According to HSE, Mg₂AlTaN₄ [P2/m] has a magnetic moment of 0.00 μB per atom. At the r²SCAN level, BeGaAsTe [R3m] shows a formation energy of -0.45 eV per atom. At the GGA-PBE level, LiMnTe₂ [P3m1] shows a magnetic moment of 1.00 μB per atom. According to r²SCAN+rVV10, ordered CaGeI₀.₅Cl₂.₅ [P3m1] has a density of 3.04 g/cm³, an energy above competing phases of 49 meV/atom and a cohesive energy of 3.88 eV/atom. At the diffusion Monte Carlo on cohesion (with LDA's fixed nodes, against r²SCAN+rVV10) level, Be₃P₂ [P-4m2] shows a correction by diffusion Monte Carlo to the cohesive energy of -0.43 eV per atom. According to r²SCAN, Y₅NiGa₂ [Fmmm] has a volume of 24.8 Å³ per atom. At the r²SCAN level, L21 CeAu₂In shows a formation energy of -0.73 eV per atom. At the a test of r²SCAN+U's magnetic order (no splitting calculated) level, FeMoF₆ [Imma] shows a mean altermagnetic splitting in HSE06 of 0.000 eV.